Computed values

a-Si3N4 surface bearing 4.3 NH2 groups and 4.3 NH groups per nm², tetrakis(ethylmethylamido)hafnium adsorbed on a full inhibitor layer of butanal (bound by butanal → C4H8O*; 0.9 per nm²), 1.16 nm² supercell by HSE06-D3(BJ)//r2SCAN+rVV10 (remark: not checked against measurements; crowded by its periodic images; one patch of a glass that a learned potential made; the slab has a lower form) => E_ads of the molecule (negative = bound) -1.42 eV
isolated neutral Ar–Cr atom pair, lowest electronic state found, relative to the separated-atom limit by scalar-relativistic PBE0 (remark: not checked against measurements) => interaction energy at a separation of 0.2 Å 8293.0 eV, interaction energy at a separation of 0.25 Å 5254.8 eV, interaction energy at a separation of 0.3 Å 3446.7 eV, interaction energy at a separation of 0.35 Å 2349.8 eV, interaction energy at a separation of 0.4 Å 1646.1 eV, interaction energy at a separation of 0.45 Å 1184.0 eV
gas-phase dissociative electron attachment e⁻ + LaH(OMe)2 → La(OMe)2 + H⁻ by ωB97M-V//ωB97X-D3(BJ) (remark: not checked against measurements) => reaction threshold energy from thermochemistry at 0 K 2.13 eV
gaseous GaEtCl, name: chloro(ethyl)gallium by PBE0-D3(BJ)//ωB97X-D3(BJ) (remark: not checked against measurements) => IP_vert 7.84 eV, adiabatic ionization potential 6.87 eV, EA (vertical) 1.24 eV, adiabatic electron affinity 1.75 eV, vertical detachment energy (VDE) of the anion 2.07 eV